Computed values

r2SCAN predicts that YCoAl5 (P4/mmm, No. 123) has a volume of 17 Å^3/atom.